## aniline adsorbed on fluorinated anatase TiO2(001), with 4.7 terminal F per nm², not dissociated, surface concentration 0.78E14 cm-2
r²SCAN+rVV10 results
remark: the real surface's reconstruction is left out
minimum N-Ti distance between adsorbate N and surface Ti: 2.20 Å
maximum change in C–N bond length upon adsorption: 0.045 Å
maximum change in N–H bond length upon adsorption: 0.013 Å

## N2H4 adsorbed on bare Ti(0001), coverage 0.84 per nm², intact
rev-vdW-DF2 results
remark: the program warned about an electronic state; at best metastable, as a reacted form is lower in r2SCAN+rVV10
minimum N-Ti distance between adsorbate N and surface Ti: 2.25 Å